First-principles data

1. RuBiO3 [R-3]: PBE+D3(BJ) energy of formation -0.88 eV per atom
2. CdSn2O3, sheet, cell parameters taken from MgSn2O3: PBE theoretical smallest direct gap 1.252 eV
3. hexagonal TaMoTe4 [P-6m2, hexagonal], (0001) in-plane biaxial strain of +2.4%: r²SCAN+rVV10 density of states within about 0.2 eV of the Fermi level 0.494 states/eV per atom
4. trigonal GeSiCSn [P3m1, trigonal]: PBEsol energy of formation 0.49 eV per atom
5. rutile GeO2 [P4_2/mnm, tetragonal]: LDA theoretical smallest direct gap 1.373 eV [measured: band gap = 4.68 eV (rutile)]
6. orthorhombic MgGeAs2 [Pna2_1, orthorhombic]: PET-OMat-S+D3(BJ) (machine-learned potential) volume 24.6 Å³ per atom
7. hexagonal NbW2MoSe8 [P-6m2, hexagonal], (0001) in-plane biaxial strain of -4.5%: PW91 density of states within about 0.4 eV of the Fermi level 0.263 states/eV per atom
8. monoclinic PtPd2NiSi4 [Pm, monoclinic], (001) in-plane biaxial strain of +2%: MACE-MPA-0 (machine-learned potential) energy relative to the unstrained cell 7.040 meV/atom, mean in-plane stress, positive in tension 3.836 GPa
9. monoclinic FeTaO4 [P2/c, monoclinic]: LDA+U (remark: doubtful: it includes the strain energy of another functional's geometry) energy relative to the P21/c structure -49.94 meV/atom
10. rhombohedral YAlO3 [R32, rhombohedral]: PBEsol (remark: doubtful) hole mass (harmonic mean over directions) 1.672 m_e
11. orthorhombic Fe3Co2Ni7 [Pmmm, orthorhombic], (001) in-plane biaxial strain of -3%: PBE volume 10.8 Å³ per atom
12. rhombohedral V2Te3 [R-3, rhombohedral], (0001) in-plane biaxial strain of +2%: PBEsol density of states within about 0.2 eV of the Fermi level 1.010 states/eV per atom, spin polarisation near the Fermi level 89.28 %, largest spin moment on one atom 2.060 μB